At the PBEsol level, the neutral Hfᵢ defect in CuHf₂Bi₃ (P-4m2) (relative to the pure elements, supercell of 24 atoms) shows an E_form of 1.36 eV.